Relaxed structures from a DFT study of interstitial O near the interface of Al2O3 on 4H-SiC(0001)

They can include metastable forms and reference structures, such as a clean host or a free molecule. Learned potentials proposed many of the starting structures, and made any amorphous part.

A periodic cell (Al50C75H4O82Si75, charge -1, net moment 1 μB), relaxed in HSE06:
286
Lattice="11.0974 0 0 -0.4268 11.0892 0 0.2194 0.2714 24.2736" pbc="T T T"
C 8.184 0.808 0.138
C 0.091 0.18 0.243
C 10.334 3.138 0.248
C 7.321 3.759 0.236
C 4.294 4.486 0.177
C 6.468 6.702 0.176
C 0.423 8.203 0.206
C 5.577 9.668 0.231
C 3.443 7.597 0.333
C 8.693 8.954 0.253
C 2.592 10.564 0.304
C 5.181 1.56 0.35
C 2.235 2.393 0.368
C 1.299 5.285 0.378
C 9.452 6.014 0.43
Si 6.477 0.293 0.827
Si 8.616 2.552 0.806
Si 4.741 6.241 0.763
Si 6.874 8.442 0.792
Si 0.875 9.895 0.839
Si 0.469 1.942 0.917
Si 5.612 3.312 0.858
Si 7.719 5.486 0.875
Si 1.708 7.054 0.866
Si 8.942 10.707 0.909
Si 3.493 1.135 1.02
Si 2.65 4.112 0.995
Si 9.914 7.722 0.993
Si 3.915 9.276 0.959
Si 10.711 4.793 1.063
C 6.472 0.344 2.748
C 8.607 2.559 2.737
C 4.738 6.276 2.71
C 6.91 8.476 2.72
C 0.908 9.975 2.748
C 0.5 1.856 2.797
C 5.605 3.317 2.766
C 7.729 5.516 2.777
C 1.761 7.019 2.778
C 9.881 7.747 2.848
C 3.893 9.27 2.826
C 9.032 10.71 2.772
C 3.477 1.117 2.859
C 2.623 4.076 2.851
C 10.723 4.791 2.895
Si 1.762 0.602 3.421
Si 9.876 1.355 3.409
Si 6.896 2.076 3.375
Si 8.997 4.283 3.429
Si 6.02 5.045 3.39
Si 3.052 5.809 3.42
Si 8.16 7.241 3.408
Si 5.185 7.997 3.369
Si 2.189 8.743 3.416
Si 10.309 9.475 3.42
Si 7.308 10.2 3.389
Si 4.348 10.968 3.441
Si 3.915 2.845 3.451
Si 0.92 3.566 3.472
Si 0.07 6.525 3.464
C 1.764 0.595 5.309
C 9.877 1.344 5.302
C 6.889 2.078 5.281
C 3.906 2.828 5.332
C 0.919 3.554 5.345
C 9.012 4.29 5.317
C 6.025 5.044 5.29
C 3.049 5.79 5.314
C 0.066 6.517 5.34
C 8.164 7.25 5.3
C 5.183 7.993 5.278
C 2.189 8.734 5.31
C 10.307 9.48 5.305
C 7.319 10.205 5.283
C 4.335 10.958 5.32
Si 6.469 0.354 5.918
Si 3.474 1.095 5.934
Si 0.489 1.825 5.943
Si 8.586 2.569 5.929
Si 5.619 3.319 5.925
Si 2.627 4.062 5.95
Si 10.726 4.788 5.948
Si 7.734 5.529 5.927
Si 4.756 6.276 5.93
Si 9.872 7.75 5.93
Si 6.885 8.482 5.919
Si 3.904 9.226 5.927
Si 0.914 9.962 5.939
Si 9.022 10.705 5.922
Si 1.77 7.011 5.955
C 6.463 0.347 7.795
C 3.472 1.089 7.813
C 0.492 1.818 7.823
C 8.585 2.565 7.813
C 5.621 3.317 7.81
C 2.625 4.052 7.832
C 10.727 4.782 7.828
C 7.744 5.53 7.807
C 4.754 6.271 7.816
C 1.768 6.998 7.839
C 9.872 7.749 7.804
C 6.883 8.482 7.799
C 3.902 9.224 7.819
C 0.917 9.95 7.816
C 9.022 10.701 7.804
Si 8.159 0.834 8.434
Si 5.188 1.585 8.42
Si 10.297 3.047 8.436
Si 4.337 4.544 8.449
Si 6.465 6.756 8.45
Si 8.587 8.973 8.438
Si 10.737 11.174 8.447
Si 2.203 2.322 8.452
Si 7.322 3.82 8.459
Si 1.336 5.27 8.475
Si 9.448 6.028 8.45
Si 3.477 7.502 8.465
Si 0.478 8.227 8.456
Si 5.615 9.714 8.452
Si 2.617 10.455 8.458
C 8.145 0.822 10.32
C 5.186 1.591 10.286
C 10.287 3.024 10.307
C 4.338 4.533 10.344
C 9.459 6.034 10.321
C 6.466 6.749 10.321
C 0.476 8.212 10.338
C 8.58 8.971 10.31
C 5.617 9.715 10.344
C 10.742 11.153 10.332
C 2.21 2.322 10.354
C 7.331 3.831 10.371
C 1.33 5.249 10.383
C 3.469 7.503 10.358
C 2.613 10.46 10.356
Si 3.496 1.095 10.942
Si 0.487 1.801 10.903
Si 8.577 2.538 10.892
Si 5.63 3.302 10.925
Si 4.77 6.271 10.948
Si 9.011 10.683 10.907
Si 6.435 0.353 10.958
Si 2.634 4.044 10.954
Si 10.683 4.756 10.961
Si 7.775 5.583 11.025
Si 1.753 6.984 10.958
Si 9.855 7.754 10.965
Si 6.88 8.462 10.99
Si 3.917 9.236 10.959
Si 0.917 9.911 10.991
H 0.519 1.764 12.376
H 4.755 6.241 12.435
O 8.469 2.436 12.546
O 10.519 4.627 12.537
O 9.063 10.715 12.539
O 6.26 0.485 12.603
O 3.643 1.174 12.613
O 5.62 3.185 12.594
O 2.796 4.009 12.633
O 7.919 5.752 12.64
O 1.778 6.957 12.592
O 9.718 7.892 12.613
O 6.897 8.319 12.583
O 3.923 9.393 12.577
O 0.898 9.692 12.631
Al 4.054 2.843 13.533
Al 4.321 10.905 13.484
Al 8.032 7.381 13.566
Al 6.916 2.237 13.684
Al 9.373 3.958 13.694
Al 1.893 8.374 13.745
Al 10.076 9.346 13.743
Al 9.569 0.945 13.794
Al 2.56 5.237 14.04
O 10.347 2.499 14.159
O 7.726 3.671 14.549
O 10.423 10.994 14.473
O 7.962 0.951 14.603
O 5.091 1.792 14.6
O 8.607 8.824 14.64
O 2.678 9.954 14.61
O 2.793 6.904 14.72
O 3.941 4.235 14.754
O 0.396 8.658 14.793
O 1.988 1.486 14.915
Al 1.058 10.866 14.885
O 1.25 4.377 14.981
Al 0.702 2.63 15.128
O 9.748 5.08 15.079
O 5.128 10.446 15.136
O 7.611 6.703 15.235
Al 7.923 5.017 15.722
Al 6.694 11.1 15.785
Al 0.12 5.354 15.983
Al 3.821 9.476 16.029
Al 4.729 1.207 16.243
Al 8.077 8.262 16.271
Al 4.443 4.215 16.446
Al 2.879 7.03 16.492
O 0.961 6.751 16.604
O 4.574 7.891 16.587
Al 0.332 8.466 16.646
O 0.582 10.497 16.636
O 10.951 2.222 16.688
O 6.217 4.202 16.73
O 6.387 1.271 16.89
O 2.316 8.727 16.876
O 7.367 9.94 16.889
O 4.016 2.597 17.137
O 3.471 10.951 17.061
O 3.233 5.349 17.21
O 9.661 8.352 17.151
O 8.791 4.917 17.344
Al 0.248 0.761 17.569
O 0.303 4.539 17.589
Al 6.88 2.816 17.693
O 7.172 7.352 17.722
Al 10.009 3.425 17.798
Al 1.911 10.266 17.889
O 8.546 2.428 18.077
Al 5.379 7.641 18.222
Al 1.854 4.957 18.349
O 1.841 0.902 18.399
Al 8.483 6.329 18.395
Al 3.238 1.955 18.596
O 0.581 8.829 18.594
O 9.695 11.093 18.573
Al 7.064 10.208 18.661
O 5.486 9.448 18.812
Al 9.877 8.897 19.009
O 3.713 7.558 19.065
O 2.324 3.387 19.183
O 10.583 2.56 19.348
O 6.205 3.29 19.349
Al 9.189 1.293 19.449
O 9.706 7.104 19.398
Al 2.023 8.023 19.445
O 4.562 1.07 19.535
O 5.528 6.205 19.517
O 2.61 9.817 19.455
O 7.356 0.705 19.588
O 1.573 6.192 19.552
O 8.134 9.223 19.588
Al 4.233 10.351 19.639
O 8.167 5.307 19.832
Al 6.512 4.905 20.02
Al 0.971 2.812 20.22
Al 5.983 1.901 20.442
Al 4.209 6.856 20.662
Al 9.382 6.227 20.941
O 10.138 9.43 20.923
O 1.551 1.358 21.127
O 9.655 0.837 21.211
O 0.727 4.201 21.241
O 2.475 7.748 21.238
Al 1.564 5.967 21.395
Al 8.393 9.113 21.373
O 4.308 10.077 21.382
O 3.451 5.398 21.488
Al -0.19 11.072 21.531
O 4.499 2.538 21.623
O 10.968 6.854 21.723
O 8.171 7.331 21.717
O 5.479 7.707 21.738
O 7.28 2.233 21.802
O 6.446 4.97 21.848
O 1.065 9.819 22.015
O 7.092 10.207 22.006
Al 3.055 1.509 22.138
O 9.275 4.665 22.079
Al 2.749 9.38 22.091
Al 8.26 0.77 22.365
Al 7.713 3.867 22.547
Al 6.71 6.702 22.475
Al -0.102 8.511 22.479
Al 4.031 4.112 22.566
Al 5.482 9.398 22.552
Al 10.903 4.279 22.749
O 9.319 9.197 23.133
O 2.9 11.129 23.137
O 11.201 0.64 23.216
O 2.658 2.88 23.2
O 1.251 5.358 23.24
O 3.732 8.527 23.308
H 5.362 1.821 23.532
H 9.731 6.328 23.616

A periodic cell (Al100C150H8O163Si150, charge -2), relaxed in HSE06:
571
Lattice="10.6706 11.0892 0 -11.5242 11.0892 0 0.2194 0.2714 24.2736" pbc="T T T"
C 7.732 11.871 0.122
C -0.769 3.092 0.206
C -3.788 3.743 0.216
C -4.619 6.655 0.236
C 0.426 8.186 0.227
C -5.522 9.622 0.188
C 5.573 9.633 0.232
C -3.352 11.873 0.157
C -4.213 14.816 0.237
C -7.248 15.529 0.157
C 3.855 15.539 0.206
C -5.072 17.75 0.172
C -0.015 19.299 0.199
C 0.039 0.079 0.282
C 2.215 2.336 0.346
C -7.683 7.517 0.299
C 3.439 7.564 0.331
C -2.419 8.916 0.262
C -8.521 10.476 0.272
C 2.6 10.527 0.321
C -0.421 11.225 0.282
C -6.355 12.602 0.322
C -1.206 14.176 0.268
C -2.88 19.988 0.264
C 1.296 5.249 0.368
C -1.645 5.977 0.434
C 4.743 12.618 0.355
C 1.789 13.448 0.391
C 0.847 16.332 0.378
C -2.08 17.069 0.432
Si 4.727 6.198 0.75
Si -2.491 2.514 0.775
Si -6.365 6.197 0.786
Si -4.207 8.403 0.796
Si 6.864 8.399 0.792
Si 0.857 9.921 0.815
Si 6.046 11.348 0.823
Si -5.044 11.352 0.807
Si -2.923 13.598 0.818
Si -5.926 14.358 0.84
Si 0.455 1.839 0.854
Si -3.371 5.445 0.906
Si 1.703 7.025 0.864
Si -7.186 9.211 0.91
Si -10.238 9.894 0.88
Si -2.107 10.684 0.9
Si 8.981 10.67 0.853
Si 0.03 12.941 0.907
Si 5.18 14.365 0.864
Si -3.816 16.541 0.874
Si 1.254 18.111 0.87
Si 2.635 4.056 0.978
Si -0.388 4.742 1.046
Si -1.187 7.695 0.997
Si 3.91 9.246 0.956
Si -8.042 12.161 0.976
Si 3.058 12.189 1.028
Si 2.201 15.16 1.015
Si -1.631 18.788 0.987
Si -0.835 15.836 1.069
C -2.501 2.521 2.719
C -6.368 6.23 2.722
C 4.725 6.229 2.7
C -4.198 8.439 2.72
C 6.892 8.431 2.721
C 0.898 9.944 2.744
C -5.067 11.384 2.733
C 6.036 11.393 2.746
C -2.931 13.607 2.746
C 0.484 1.799 2.761
C 2.611 4.025 2.834
C -3.37 5.471 2.794
C 1.753 6.977 2.774
C -7.216 9.207 2.786
C 3.884 9.229 2.826
C -10.192 9.923 2.776
C -2.09 10.664 2.788
C 9.011 10.663 2.756
C -8.061 12.147 2.824
C 0.061 12.903 2.801
C -5.932 14.359 2.751
C 5.173 14.367 2.769
C -3.807 16.564 2.776
C 1.31 18.061 2.782
C -1.654 18.795 2.847
C -0.382 4.742 2.88
C -1.223 7.707 2.851
C 3.041 12.169 2.866
C 2.183 15.126 2.864
C -0.816 15.837 2.9
Si -1.234 1.3 3.382
Si 0.907 3.508 3.445
Si -2.103 4.233 3.425
Si -5.084 5.001 3.396
Si 3.041 5.761 3.405
Si -2.942 7.204 3.408
Si -5.918 7.952 3.362
Si 5.172 7.953 3.363
Si -8.92 8.693 3.412
Si 2.175 8.708 3.403
Si -0.8 9.444 3.415
Si -3.794 10.161 3.388
Si 7.305 10.158 3.378
Si -6.763 10.913 3.413
Si 4.34 10.926 3.439
Si -9.777 11.646 3.408
Si 1.322 11.653 3.423
Si -1.66 12.392 3.406
Si -4.642 13.116 3.366
Si 6.463 13.12 3.369
Si -7.621 13.879 3.426
Si -2.542 15.328 3.43
Si -5.518 16.088 3.378
Si 2.61 16.857 3.424
Si -3.378 18.291 3.404
Si -1.235 20.528 3.415
Si 0.061 6.48 3.453
Si 3.48 13.893 3.454
Si 0.476 14.608 3.473
Si -0.378 17.572 3.467
C -1.233 1.3 5.288
C 0.908 3.505 5.325
C -2.094 4.244 5.314
C -5.082 5 5.294
C 3.038 5.741 5.302
C 0.055 6.47 5.33
C -2.944 7.21 5.301
C 5.169 7.947 5.275
C -5.925 7.95 5.273
C -8.915 8.688 5.308
C 2.177 8.692 5.303
C -0.8 9.438 5.305
C -3.795 10.161 5.286
C 7.304 10.161 5.281
C -6.778 10.907 5.3
C 4.323 10.916 5.321
C -9.772 11.643 5.3
C 1.327 11.645 5.314
C -1.658 12.391 5.305
C -4.649 13.118 5.276
C 6.452 13.123 5.28
C -7.629 13.866 5.311
C 3.47 13.876 5.335
C 0.48 14.602 5.348
C -2.526 15.336 5.32
C -5.511 16.086 5.282
C 2.611 16.837 5.318
C -0.376 17.564 5.343
C -3.373 18.297 5.3
C -1.232 20.527 5.305
Si 0.474 1.781 5.928
Si 2.615 4.012 5.928
Si -0.38 4.74 5.934
Si -3.372 5.486 5.921
Si -6.352 6.234 5.927
Si 4.744 6.229 5.918
Si 1.76 6.966 5.936
Si -1.233 7.709 5.92
Si -4.224 8.441 5.918
Si 6.871 8.44 5.915
Si -7.204 9.18 5.92
Si 3.891 9.182 5.919
Si 0.904 9.919 5.933
Si -2.088 10.663 5.917
Si 9.006 10.664 5.915
Si -5.071 11.394 5.911
Si 6.031 11.397 5.917
Si -8.062 12.137 5.918
Si 3.037 12.142 5.933
Si 0.049 12.873 5.942
Si -2.951 13.612 5.925
Si 8.15 13.611 5.923
Si -5.918 14.36 5.912
Si 5.183 14.363 5.925
Si 2.187 15.108 5.948
Si -0.813 15.834 5.948
Si -3.804 16.575 5.922
Si -1.667 18.799 5.928
Si 0.475 21.007 5.928
Si 1.33 18.057 5.951
C 0.478 1.776 7.813
C 2.614 4.004 7.815
C -0.381 4.736 7.817
C -3.363 5.489 7.803
C 4.744 6.225 7.807
C 1.758 6.951 7.821
C -1.234 7.707 7.797
C -4.227 8.439 7.803
C 6.868 8.44 7.802
C -7.208 9.178 7.815
C 3.886 9.179 7.815
C 0.908 9.908 7.815
C -2.09 10.66 7.802
C 9.004 10.662 7.803
C -5.078 11.389 7.794
C 6.019 11.39 7.801
C -8.062 12.135 7.8
C 3.035 12.138 7.816
C 0.054 12.868 7.825
C -2.954 13.61 7.814
C 8.144 13.61 7.812
C -5.914 14.361 7.8
C 5.184 14.363 7.812
C 2.186 15.099 7.833
C -0.811 15.829 7.83
C -3.793 16.578 7.805
C 4.319 17.318 7.816
C 1.328 18.044 7.836
C -1.665 18.799 7.807
C 0.479 20.996 7.813
Si -0.816 3.002 8.428
Si -1.658 5.987 8.435
Si -4.64 6.713 8.45
Si 3.463 7.453 8.447
Si 0.472 8.18 8.442
Si -2.52 8.932 8.432
Si 8.571 8.934 8.437
Si -8.49 10.415 8.445
Si -0.374 11.133 8.435
Si -3.383 11.879 8.433
Si 7.712 11.881 8.438
Si -6.349 12.631 8.414
Si 4.748 12.633 8.426
Si -9.334 13.366 8.437
Si -1.243 14.094 8.435
Si -7.198 15.586 8.432
Si 3.899 15.59 8.444
Si -2.091 17.079 8.448
Si -5.071 17.802 8.447
Si -0.804 22.222 8.434
Si 1.328 5.225 8.452
Si -5.5 9.667 8.453
Si 5.594 9.666 8.454
Si 2.608 10.416 8.454
Si 1.764 13.369 8.453
Si -4.214 14.868 8.453
Si 6.886 14.869 8.454
Si 0.896 16.317 8.469
Si 3.036 18.544 8.457
Si 0.04 19.272 8.455
C -0.83 2.983 10.305
C -1.643 5.998 10.305
C -4.636 6.707 10.33
C 3.451 7.444 10.341
C 0.478 8.163 10.329
C -2.524 8.935 10.306
C 8.564 8.937 10.313
C -8.491 10.423 10.344
C -0.368 11.114 10.317
C -3.402 11.868 10.326
C 7.688 11.872 10.332
C -6.349 12.639 10.283
C 4.746 12.643 10.296
C -9.329 13.367 10.344
C -1.254 14.074 10.31
C -7.196 15.575 10.326
C 3.898 15.582 10.338
C -2.076 17.092 10.32
C -5.069 17.795 10.325
C 0.045 19.256 10.348
C -0.801 22.204 10.32
C 1.324 5.201 10.357
C -5.506 9.661 10.355
C 5.583 9.658 10.355
C 2.606 10.424 10.359
C 1.771 13.372 10.361
C -4.203 14.884 10.369
C 6.893 14.888 10.368
C 0.891 16.296 10.377
C 3.025 18.539 10.353
Si 0.471 1.761 10.893
Si 2.626 3.999 10.935
Si -0.416 4.72 10.933
Si 4.757 6.22 10.934
Si -1.241 7.718 10.946
Si 3.878 9.165 10.95
Si -2.096 10.649 10.901
Si 8.991 10.652 10.903
Si -8.038 12.149 10.939
Si 0.046 12.849 10.898
Si -2.966 13.587 10.891
Si 8.125 13.591 10.895
Si -5.902 14.35 10.914
Si 5.193 14.357 10.919
Si 4.334 17.315 10.942
Si -3.317 5.546 11.023
Si 1.746 6.922 10.952
Si -4.222 8.423 10.988
Si 6.864 8.42 10.992
Si -7.213 9.176 10.95
Si 0.905 9.872 10.956
Si -5.115 11.39 10.966
Si 5.972 11.384 10.975
Si 3.061 12.154 10.961
Si 2.196 15.095 10.951
Si -0.853 15.81 10.951
Si -3.754 16.636 11.029
Si 1.318 18.017 10.967
Si -1.68 18.814 10.967
Si 0.481 20.971 10.959
H 0.499 1.721 12.367
H 4.73 6.191 12.422
H 0.073 12.803 12.371
H 4.311 17.291 12.431
O -0.545 4.634 12.512
O -2.012 10.707 12.532
O 9.046 10.716 12.537
O -3.072 13.5 12.549
O -0.996 15.716 12.53
O 2.793 3.989 12.611
O -3.121 5.718 12.645
O 1.81 6.876 12.6
O -1.349 7.876 12.597
O -4.182 8.29 12.584
O 6.886 8.285 12.588
O -7.295 9.283 12.59
O 3.777 9.253 12.596
O 0.884 9.652 12.596
O 5.744 11.438 12.604
O -5.322 11.475 12.603
O -7.893 12.232 12.613
O 3.208 12.241 12.639
O 8.006 13.522 12.556
O -5.908 14.246 12.584
O 5.182 14.279 12.59
O 2.353 15.101 12.631
O -3.584 16.815 12.648
O 1.387 17.97 12.625
O -1.806 18.982 12.618
O 0.483 20.775 12.599
Al -2.992 7.407 13.54
Al -6.836 10.834 13.481
Al 4.24 10.813 13.469
Al -7.487 13.936 13.529
Al 3.605 13.989 13.559
Al -3.474 18.475 13.568
Al -1.73 4.048 13.664
Al 1.997 8.418 13.681
Al -0.915 9.378 13.691
Al -4.612 13.354 13.708
Al -2.161 15.086 13.686
Al 1.543 19.546 13.685
Al -1.449 20.485 13.719
Al -1.941 12.059 13.765
Al 9.112 12.101 13.755
Al 6.463 13.432 13.755
Al 2.57 5.323 13.954
Al 2.106 16.463 13.959
O -0.776 2.569 14.139
O -1.177 13.626 14.143
O -0.609 11.049 14.422
O 10.415 11.063 14.43
O -3.358 3.751 14.572
O -2.391 8.862 14.607
O -8.391 10.062 14.59
O 2.721 10.079 14.595
O -3.555 12.042 14.589
O 7.512 12.104 14.599
O -6.409 12.92 14.603
O -3.793 14.783 14.556
O -2.902 19.939 14.635
O 3.951 4.287 14.715
O 2.861 6.983 14.694
O 4.715 13.06 14.65
O 3.485 15.452 14.742
O 2.414 18.123 14.728
O 0.482 8.706 14.776
O 0.009 19.853 14.767
O 1.267 4.448 14.928
Al -10.055 10.933 14.858
Al 1.1 10.977 14.898
O -9.542 12.645 14.875
O 1.6 12.693 14.901
O -1.325 5.182 15.04
O 0.822 15.581 14.968
Al 0.695 2.702 15.076
O -5.945 10.389 15.116
O 5.115 10.536 15.147
Al 0.286 13.823 15.086
O -1.774 16.2 15.077
O -3.466 6.78 15.218
O -3.908 17.826 15.243
Al -3.132 5.106 15.709
Al -3.598 16.138 15.731
Al -4.408 11.1 15.76
Al 6.684 11.178 15.797
Al 0.163 5.423 15.941
Al -7.287 9.532 16.04
Al -0.317 16.508 15.999
Al 3.838 9.569 16.061
Al -2.931 8.32 16.216
Al -6.779 12.376 16.237
Al 4.304 12.395 16.241
Al -3.449 19.41 16.265
Al -7.056 15.371 16.403
Al 3.985 15.411 16.434
Al 2.923 7.101 16.464
Al 2.368 18.187 16.49
O -0.159 2.283 16.646
O 1.018 6.806 16.587
O 4.604 7.98 16.595
Al 0.391 8.521 16.615
O -10.538 10.585 16.619
O 0.604 10.601 16.631
O 0.494 17.937 16.59
Al -0.103 19.663 16.61
O -0.543 13.427 16.659
O -5.276 15.333 16.723
O -6.594 7.931 16.813
O 5.768 15.417 16.758
O 1.856 19.901 16.835
O 2.342 8.81 16.852
O -3.735 9.93 16.874
O 7.368 10.013 16.894
O -5.117 12.379 16.87
O 5.959 12.451 16.903
O -7.62 11.029 17.005
O -1.384 8.359 17.141
O 3.466 11.055 17.07
O -7.475 13.761 17.126
O 3.586 13.789 17.141
O -1.86 19.538 17.148
O 3.275 5.418 17.183
O -2.239 4.986 17.309
O -2.691 16.095 17.338
O 2.781 16.56 17.272
O 0.344 4.592 17.545
Al 0.24 0.852 17.575
Al -0.184 11.96 17.563
Al -1.064 3.491 17.747
O -3.824 7.364 17.691
Al -4.644 13.928 17.694
Al 6.42 14.009 17.697
O -0.105 15.749 17.652
O -4.328 18.517 17.731
Al -9.175 10.36 17.834
Al -1.496 14.598 17.788
Al 1.911 10.348 17.899
O -2.965 13.601 18.072
O 8.097 13.65 18.083
Al -5.479 7.718 18.183
Al 5.398 7.702 18.233
Al 1.89 5.022 18.315
Al -2.484 6.393 18.356
O -9.667 12.077 18.362
O 1.408 12.091 18.415
Al 1.428 16.181 18.444
Al -3.016 17.493 18.4
O -1.44 11.137 18.487
O 0.621 8.893 18.566
O 9.671 11.192 18.584
Al -8.248 13.103 18.581
Al 2.822 13.132 18.596
O 0.118 20.088 18.64
Al -3.962 10.233 18.661
Al 7.071 10.282 18.676
O 5.5 9.515 18.822
O -5.553 9.41 18.871
Al -1.158 8.939 19.012
Al -1.68 20.098 18.979
O 3.739 7.607 19.063
O 2.357 3.447 19.161
O 1.92 14.574 19.219
O -0.49 2.61 19.283
O -8.387 9.894 19.313
O -0.886 13.652 19.26
O -1.283 7.124 19.394
Al 2.052 8.074 19.446
O 2.626 9.878 19.447
Al -2.323 12.43 19.41
Al 8.712 12.504 19.42
O -5.303 14.404 19.355
O 5.723 14.516 19.353
O -1.81 18.295 19.418
O 1.6 6.236 19.535
O 5.549 6.236 19.503
O -5.763 6.421 19.52
O -4.148 11.81 19.538
O -6.917 12.192 19.482
O 4.136 12.23 19.535
O -2.917 9.205 19.577
O 8.155 9.314 19.624
O 6.915 11.889 19.565
Al -6.789 10.393 19.662
Al 4.246 10.412 19.656
O 1.247 17.469 19.688
O -2.999 5.46 19.775
O -3.323 16.439 19.811
Al 1.323 19.472 19.854
Al -4.652 5.077 19.961
Al -4.983 16.027 20.008
Al 0.991 2.863 20.163
Al 0.57 13.858 20.181
Al 5.509 13.102 20.443
Al -5.53 13.01 20.457
Al 4.22 6.875 20.659
O -7.774 8.072 20.663
Al -1.664 6.258 20.927
O -0.899 9.499 20.887
Al -2.139 17.346 20.945
O -1.371 20.716 21.007
Al -6.68 6.865 21.066
O -1.809 12.034 21.129
O -10.031 12.448 21.061
O 1.171 12.448 21.115
O 0.712 4.228 21.204
O 2.498 7.776 21.227
O 9.131 12.149 21.218
O 0.258 15.233 21.227
Al 1.579 5.988 21.385
Al -2.591 9.139 21.375
Al 8.404 9.146 21.426
O 4.318 10.097 21.386
O -6.593 10.27 21.429
Al 1.056 16.879 21.439
O 3.455 5.399 21.474
Al 10.696 11.304 21.491
O 0.919 20.21 21.519
Al -0.156 11.117 21.586
O -7.06 13.581 21.607
O 4.042 13.68 21.626
O 2.99 16.548 21.626
O -0.09 6.876 21.728
O -2.825 7.36 21.72
O 5.49 7.724 21.729
O -0.53 17.937 21.716
O -3.366 18.436 21.685
O -4.667 5.111 21.8
O -4.21 13.336 21.791
O 6.775 13.396 21.797
O -5.058 16.075 21.827
O -5.383 7.844 21.865
O -1.84 4.689 22.023
O -3.813 10.312 21.98
O 7.086 10.255 21.996
Al -8.09 9.312 22.058
Al 2.767 9.397 22.119
O 1.086 9.832 22.065
Al -8.528 12.527 22.119
O -2.254 15.752 22.071
Al 2.637 12.59 22.158
Al 7.742 11.925 22.379
Al -3.092 11.952 22.396
Al -3.423 3.925 22.519
Al -0.057 8.516 22.542
Al -5.342 9.576 22.493
Al -7.536 15.164 22.549
Al -4.813 17.797 22.473
Al -0.492 19.639 22.495
Al -4.22 6.757 22.578
Al 5.487 9.406 22.558
Al -3.821 14.963 22.552
Al 3.554 15.174 22.643
Al -0.206 4.279 22.724
Al -0.672 15.267 22.77
O -8.332 10.959 23.046
O -1.74 9.148 23.134
O 2.937 11.127 23.144
O -11.16 11.35 23.145
O -2.241 20.189 23.136
O 2.633 2.818 23.168
O 1.259 5.328 23.224
O -7.571 8.061 23.166
O -0.478 11.731 23.186
O 2.214 13.951 23.216
O 0.777 16.367 23.242
O 3.733 8.5 23.306
H -6.156 12.867 23.502
H 4.927 12.881 23.537
H -1.381 6.301 23.619
H -1.792 17.381 23.619
